zinc blende GeSi in F-43m, no. 216, B(Ge)-F(i), an ordered alloy, charge -1, spin 1/2, about Cs symmetry, nucleus: Si with 4 Ge at 2.38 to 2.40 Å, 5.54 Å from the atom with the most spin, mean of 2 alike / hybrid DFT (HSE06) (remark: this charge is never the stable one; probably depends on the cell's size; the isotropic part lacks core polarization) / ²⁹Si principal hyperfine coupling constant (smallest in magnitude) -28.3 MHz / median-magnitude eigenvalue of A(²⁹Si) -28.5 MHz / silicon-29 hyperfine interaction along the principal axis of strongest coupling -34.8 MHz
silicon (Si), Au(Si)-Li(i), charge +1, spin 3/2, about C3v symmetry, nucleus: Si with 4 Si at 2.34 to 2.40 Å and 1 Li at 2.45 Å, 4.02 Å from the atom with the most spin, mean of 3 alike / hybrid DFT (HSE06) (remark: the ground state is unsure; the isotropic part lacks core polarization) / ²⁹Si principal hyperfine coupling constant (smallest in magnitude) 0.17 MHz / median-magnitude eigenvalue of A(²⁹Si) 0.27 MHz / silicon-29 hyperfine interaction along the principal axis of strongest coupling -5.05 MHz
β-silicon nitride, Ir(i), charge -2, spin 1/2, about C3h symmetry, nucleus: Si with 4 N at 1.78 to 1.86 Å and 1 Ir at 2.45 Å, 2.45 Å from the atom with the most spin, mean of 3 alike / hybrid DFT (HSE06) (remark: this charge is never the stable one; the isotropic part lacks core polarization) / ²⁹Si principal hyperfine coupling constant (smallest in magnitude) -2.59 MHz / median-magnitude eigenvalue of A(²⁹Si) -2.70 MHz / silicon-29 hyperfine interaction along the principal axis of strongest coupling -16.9 MHz
zircon-type hafnium silicate, Al(Si)-N(O), charge +3, spin 1/2, about C1 symmetry, nucleus: Si with 4 O at 1.62 to 1.64 Å, 3.02 Å from the atom with the most spin / hybrid DFT (HSE06) (remark: the isotropic part lacks core polarization) / ²⁹Si principal hyperfine coupling constant (smallest in magnitude) 0.44 MHz / median-magnitude eigenvalue of A(²⁹Si) 0.48 MHz / silicon-29 hyperfine interaction along the principal axis of strongest coupling -0.98 MHz
zinc blende silicon carbide, Si(i), 3C polytype, charge +2, spin 1, about C3v symmetry, nucleus: Si with 4 C at 1.82 to 2.01 Å and 1 Si at 2.38 Å, 2.38 Å from the atom with the most spin, mean of 3 alike / hybrid DFT (HSE06) (remark: the ground state is unsure; the cell is far too small for this state; the isotropic part lacks core polarization) / ²⁹Si principal hyperfine coupling constant (smallest in magnitude) -1.31 MHz / median-magnitude eigenvalue of A(²⁹Si) -1.94 MHz / silicon-29 hyperfine interaction along the principal axis of strongest coupling -3.64 MHz
quartz (silica) in P3_221, no. 154, Mg(Si)-Li(i), charge +1, spin 1, about C2 symmetry, nucleus: Si with 4 O at 1.60 to 1.64 Å, 3.3 Å from the atom with the most spin, mean of 2 alike / hybrid DFT (HSE06) (remark: the ground state is unsure; the isotropic part lacks core polarization) / ²⁹Si principal hyperfine coupling constant (smallest in magnitude) 0.08 MHz / median-magnitude eigenvalue of A(²⁹Si) 0.83 MHz / silicon-29 hyperfine interaction along the principal axis of strongest coupling 0.90 MHz
zircon (ZrSiO4), Y(Zr)-Y(Zr), charge -1, spin 1/2, about Cs symmetry, nucleus: Si with 4 O at 1.58 to 1.68 Å, 1.68 Å from the atom with the most spin / hybrid DFT (HSE06) (remark: the isotropic part lacks core polarization) / ²⁹Si principal hyperfine coupling constant (smallest in magnitude) 27.0 MHz / median-magnitude eigenvalue of A(²⁹Si) 29.2 MHz / silicon-29 hyperfine interaction along the principal axis of strongest coupling 31.4 MHz
sinoite (disilicon dinitride oxide), N(O)-O(N), charge +1, spin 1/2, about C1 symmetry, nucleus: Si with 3 N at 1.66 to 1.70 Å and 1 O at 1.78 Å, 1.66 Å from the atom with the most spin / hybrid DFT (HSE06) (remark: the isotropic part lacks core polarization) / ²⁹Si principal hyperfine coupling constant (smallest in magnitude) 35.6 MHz / median-magnitude eigenvalue of A(²⁹Si) 40.3 MHz / silicon-29 hyperfine interaction along the principal axis of strongest coupling 40.4 MHz
bixbyite In2O3 in Ia-3, Mo on In's site next to Si on In's site, charge +2, spin 1, on the In site with 6 O at a mean 2.19 Å and the In site with 6 O at a mean 2.19 Å, about C1 symmetry, nucleus: Si with 4 O at 1.68 to 1.70 Å, part of the defect, 3.38 Å from the atom with the most spin / hybrid DFT (HSE06) (remark: the isotropic part lacks core polarization) / ²⁹Si principal hyperfine coupling constant (smallest in magnitude) -1.82 MHz / median-magnitude eigenvalue of A(²⁹Si) -1.97 MHz / silicon-29 hyperfine interaction along the principal axis of strongest coupling -3.20 MHz